Computed values

crystal	space group	system	method	maximum long-time d-shell magnetic moment in the paramagnetic phase [μB]	instantaneous d-shell moment (maximum over sites) [μB]
YV2Pd9	P4/mmm	In substituting for Pd (site 2 of 4), 1 in 18	PBEsol+DMFT	2.216	2.699
Fe<sub>4</sub>CoGe<sub>2</sub>	R-3m, No. 166	-	PBEsol+DMFT	2.098	2.463
Ag<sub>2</sub>MnSnS<sub>4</sub>	I-42m, No. 121	aluminum incorporated on the tin sublattice (Al<sub>Sn</sub>), site fraction 1/4	PBEsol+DMFT	4.399	4.457
(110)-oriented SrV<sub>3</sub>O<sub>8</sub> surface	C2/m, No. 12	d<sub>slab</sub> = 4.7 Å	PBEsol+DMFT	0.978	1.564
Cr2GaC MAX phase	P63/mmc	Co substituting for Cr, 1 in 16	PBEsol+DMFT	0.417	1.956
MnAuCuAl	F-43m, No. 216	-	PBEsol+DMFT	3.491	3.630
Co2AuSe4	I41/amd	-	PBEsol+DMFT	0.085	1.340
GdNi7O12	Im-3	-	PBEsol+DMFT	1.097	1.421